Computed values

We ran rev-vdW-DF2 on the reaction Si3H8* → SiH3SiH2* + SiH3* on Si-terminated TaSi2(10-12) precovered with 15.7 F per nm² (1.53 nm² cell) (remark: this method missed its lab check on clean surfaces' barriers; the layer has a lower arrangement that the search missed; the surface itself rearranges; counts from the reactant's rearranged layer; the search may have missed a lower arrangement of the layer; may include a further rebuilding of the surface; no saddle, and the path may rise further) and found that its energy of the proposed path's top relative to the gas-phase reactant is 2.14 eV.
We ran RPBE//rev-vdW-DF2 on the reaction IrCl(CO)3* → IrCl(CO)2* + CO* on Si-terminated IrSi(011) (axes b < a < c) precovered with 7.6 I per nm² (slab area 1.57 × 10⁻¹⁴ cm² per cell) (remark: no saddle was found on the path) and found that its energy of the proposed path's top relative to the gas-phase reactant is 1.01 eV.
We ran RPBE//rev-vdW-DF2 on the reaction Al(CH₃)₂Cl* → Al(CH₃)Cl* + CH₃* on Al-terminated RuAl(100) precovered with 11.2 CO per nm² (slab area 1.07 × 10⁻¹⁴ cm² per cell) (remark: the layer rearranges into a higher form than its reference, and a lower one may exist; the barrier may be far too high, as the top wasn't joined to the reactant; no saddle, as the path falls straight to the products) and found that its energy of the proposed path's top relative to the gas-phase reactant is 6.22 eV.
When the surface reaction RhF₆_ads → RhF₅_ads + F_ads on Rh(111) with 9.9 × 10¹⁴ cm⁻² of preadsorbed O (slab area 1.01 × 10⁻¹⁴ cm² per cell) is calculated with rev-vdW-DF2 (remark: this method missed its lab check on clean surfaces' barriers; the barrier may be too high, as the path starts above the reactants' lowest state; the layer rearranges into a higher form than its reference, and a lower one may exist; the search may have missed a lower arrangement of the layer; any barrier to entering the layer is left out; no saddle was found on the path), the energy of the proposed path's top relative to the gas-phase reactant is -1.06 eV.
When SiHCl₃* dissociation to SiCl₃* + H* over Ti-precovered (17.6 nm⁻²), Si-terminated C54-TiSi₂(111) (slab area 1.36 × 10⁻¹⁴ cm² per cell) is calculated with optB88-vdW//rev-vdW-DF2 (remark: the same calculation in rev-vdW-DF2 missed its lab check on clean surfaces' barriers; the program warned about an electronic state; no saddle, as the path falls straight to the products; a reactant or product has no intact minimum; further bonds break past the saddle), the energy of the proposed path's top relative to the gas-phase reactant is -0.52 eV.
We ran rev-vdW-DF2 on Ir(acac)(CO)₂* → Ir(CO)₂* + acac* on Ir(211) with 4.4 Al per nm² preadsorbed (1.82 nm² cell, acac: acetylacetonate) (remark: this method missed its lab check on clean surfaces' barriers; no saddle, as the path falls straight to the products) and found that its energy of the proposed path's top relative to the gas-phase reactant is -3.80 eV.
We ran RPBE//rev-vdW-DF2 on SiFI3* → SiFI2* + I* on the Ni/Si-terminated NiSi(010) surface (lattice parameters b < a < c) (remark: it probably has a faster way to split; no saddle, as the path falls straight to the products; a reactant or product has no intact minimum) and found that its energy of the proposed path's top relative to the gas-phase reactant is 0.29 eV.
When the reaction AlH3(N(CH3)3)* → AlH3* + N(CH3)3* on Al-terminated γ-TiAl(110) precovered with 3.7 CH3CH(CH3)O per nm² (slab area 1.37 × 10⁻¹⁴ cm² per cell) is calculated with r2SCAN+rVV10//rev-vdW-DF2 (remark: the same calculation in rev-vdW-DF2 missed its lab check on clean surfaces' barriers; the layer rearranges into a higher form than its reference, and a lower one may exist; the search may have missed a lower arrangement of the layer; the barrier may be far too high, as the top wasn't joined to the reactant; no saddle, as the path falls straight to the products; the slab's lower magnetic state isn't used), the energy of the proposed path's top relative to the gas-phase reactant is 0.11 eV.
We ran RPBE//rev-vdW-DF2 on the reaction AlH3(N(CH3)3)* → AlH3* + N(CH3)3* on Al-terminated θ-CuAl2(001) precovered with 2.2 Me-amd per nm² (1.83 nm² cell, Me-amd: N,N'-dimethylacetamidinate) (remark: the layer has a lower arrangement that the search missed; the layer rearranges into a higher form than its reference, and a lower one may exist; no saddle, and the path may rise further) and found that its energy of the proposed path's top relative to the gas-phase reactant is 1.64 eV.
When the reaction Mo(CH2CHCH2)Cp(CO)2* → Mo(cyclo[CCHCHCHCH])(CH2CHCH2)(CO)2* + H* on Mo(321) precovered with 10.8 NH per nm² (1.67 nm² cell) is calculated with optB88-vdW//rev-vdW-DF2 (remark: the same calculation in rev-vdW-DF2 missed its lab check on clean surfaces' barriers; the barrier may be far too high, as the top wasn't joined to the reactant; any barrier to entering the layer is left out; no saddle, as the path falls straight to the products), the energy of the proposed path's top relative to the gas-phase reactant is -0.11 eV.
When the reaction Ni(CH2CHCH2)(Cp)* → Ni(Cp)* + CH2CHCH2* on Ni-terminated δ-Ni2Si(100) (axes b < a < c) precovered with 22.9 Ni per nm² (slab area 1.05 × 10⁻¹⁴ cm² per cell) is calculated with rev-vdW-DF2 (remark: this method missed its lab check on clean surfaces' barriers; the barrier may be too high, as the path starts above the reactants' lowest state; the program warned about an electronic state; no saddle was found on the path), the energy of the proposed path's top relative to the gas-phase reactant is -3.68 eV.
When SiH₃Cl* → SiH₂Cl* + H* on Cl-precovered, Si-terminated NbSi₂(101̄2) (9.1 Cl/nm²) (slab area 1.53 × 10⁻¹⁴ cm² per cell) is calculated with RPBE//rev-vdW-DF2 (remark: the layer has a lower arrangement that the search missed; the surface itself rearranges; counts from the reactant's rearranged layer; the top may be too high, as its layer is in a higher form than the reactant's; the search may have missed a lower arrangement of the layer; may include a further rebuilding of the surface; the barrier may be far too high, as the top wasn't joined to the reactant; no saddle, as the path falls straight to the products), the energy of the proposed path's top relative to the gas-phase reactant is 1.17 eV.
When the reaction I2* → 2 I* on Ru/Si-terminated CsCl-type RuSi(110) is calculated with rev-vdW-DF2 (remark: this method missed its lab check; no saddle, as the path falls straight to the products; a reactant or product has no intact minimum), the energy of the proposed path's top relative to the gas-phase reactant is -1.22 eV.
We ran optB88-vdW//rev-vdW-DF2 on the reaction O2* → 2 O* on Ru(10-15) precovered with 2.2 tmm per nm² (1.35 nm² cell, tmm: trimethylenemethane) (remark: the same calculation in rev-vdW-DF2 missed its lab check on clean surfaces' barriers; counts from the reactant's rearranged layer; the search may have missed a lower arrangement of the layer; any barrier to entering the layer is left out; no saddle was found on the path) and found that its energy of the proposed path's top relative to the gas-phase reactant is -3.07 eV.
We ran RPBE//rev-vdW-DF2 on the reaction AlH3(N(CH3)3)* → AlH3* + N(CH3)3* on Al/Ir-terminated IrAl(110) precovered with 15.6 Ir per nm² (slab area 1.02 × 10⁻¹⁴ cm² per cell) (remark: no saddle, and the path may rise further) and found that its energy of the proposed path's top relative to the gas-phase reactant is -1.66 eV.
We ran rev-vdW-DF2 on Si₂H₆* → 2 SiH₃* at the Si-terminated NiSi₂(111) surface covered beforehand by 5.2 CH₂CHCH₂ per square nanometre (slab area 1.15 × 10⁻¹⁴ cm² per cell) (remark: this method missed its lab check on clean surfaces' barriers; the layer has a lower arrangement that the search missed; the surface itself rearranges; counts from the reactant's rearranged layer; the search may have missed a lower arrangement of the layer; no saddle, and the path may rise further) and found that its energy of the proposed path's top relative to the gas-phase reactant is 2.49 eV.